DFT results

Calculations on a lanthanum-on-carbon substitution in 4H-SiC (space group P63mc, No. 186) (4H, La on the C(h) site, relaxed off-center, q = +2, 1 unpaired electron) with DFT (r2SCAN) yield a closest La···Si contact distance among Si atoms adjacent to La or to its site before relaxation of 2.59 Å, a longitudinal spring constant between lanthanum and its nearest silicon atom among the neighbors of its relaxed and initial positions of 9.3 eV/Å², a d(La–C) for the 2 closest C neighboring La or its starting site of 2.66 Å, a La–C stretching force constant for the 2 nearest C atoms among the neighbors of La and of its initial site of 2.5 eV/Å², a d(La–Si) for the 2nd–3rd closest Si neighboring La or its starting site of 2.68 Å and a La–Si stretching force constant for the 2nd to 3rd nearest Si atoms among the neighbors of La and of its initial site of 7.7 eV/Å².